## RbFeMo2O8 [P-3], (10-10) surface, 14.8 Å film
AM05 results
remark: not the ground state
IP: 5.02 eV

## ordered W0.5Mo0.5Se0.5Te1.5, sheet
DFT (PBEsol) results
remark: doubtful
IP: 5.05 eV

## monoclinic CrSeI [#11], sheet, 1-layer
r2SCAN meta-GGA results
IP: 5.60 eV

## triclinic lithium cadmium borate [#2], (001) surface, 11.0 Å thick
rVV10 results
IP: 6.07 eV

## trigonal ordered In0.75Ga0.25P0.25As0.75 [#156], (11-20) surface, 4.2 Å thick
HSE06 hybrid DFT results
IP: 5.87 eV

## tetragonal ordered Sc0.5In0.25Al0.25N [#99], (110) surface, 6.7 Å thick
HSE06 hybrid DFT results
IP: 4.26 eV

## trigonal ordered Ga0.25Al0.75P0.5As0.5 [#156], (11-20) surface, 5.9 Å thick
DFT (PBEsol) results
IP: 5.55 eV

## rhombohedral ordered CdS0.2Se0.2Te0.6 [#160], (11-20) surface, 4.4 Å thick
r2SCAN meta-GGA results
IP: 5.81 eV

## orthorhombic tin(II) sulfide [#19], (010) surface, 8.9 Å thick
r2SCAN meta-GGA results
IP: 4.95 eV
measured: SnS (Pnma): ionisation energy = 4.71 eV (single crystal, 300 K, XPS)

## trigonal Pb2MgS2Se [#156], (11-20) surface, 6.1 Å thick
r2SCAN meta-GGA results
IP: 4.81 eV

## Zn6S5Se [C2], (100) surface, 5.7 Å film
DFT-LDA results
IP: 5.95 eV

## monoclinic HfIn2SiO7 [#8], (010) surface, 8.8 Å thick
HSE06 hybrid DFT results
IP: 7.90 eV

## Ra2TlTaO6 [Fm-3m], (110) surface, 9.0 Å film
r2SCAN meta-GGA results
IP: 5.67 eV

## orthorhombic InScYN3 [#59], (010) surface, 4.7 Å thick
SCAN+rVV10 results
IP: 4.00 eV

## rhombohedral Tl2YNaCl6 [#148], (11-20) surface, 7.5 Å thick
HSE06 hybrid DFT results
IP: 7.29 eV

## SrS2O6, sheet
HSE06 hybrid DFT results
IP: 9.06 eV

## monoclinic SnPbSSe [#8], (010) surface, 12.6 Å thick
DFT-LDA results
IP: 4.91 eV

## monoclinic BiSnCuTe3 [#11], (110) surface, 7.7 Å thick
BEEF-vdW results
IP: 4.81 eV

## KAuS3 [C2/c], (001) surface, 10.3 Å film
DFT (PBEsol) results
IP: 4.95 eV

## tetragonal NbLaNaKO5 [#129], (100) surface, 11.5 Å thick
HSE12s results
IP: 5.30 eV

## orthorhombic ordered Ga0.8Al0.2As [#44], (100) surface, 8.1 Å thick
DFT (PBEsol) results
IP: 5.07 eV

## tetragonal WZn2MgN4 [#121], (100) surface, 9.4 Å thick
r2SCAN meta-GGA results
IP: 5.90 eV

## CdZn2S2Se [R3m], (11-20) surface, 5.9 Å film
HSE06 hybrid DFT results
IP: 6.55 eV

## hexagonal ZnSnSeTe [#186], sheet, 1-layer
DFT-LDA results
remark: doubtful
IP: 6.28 eV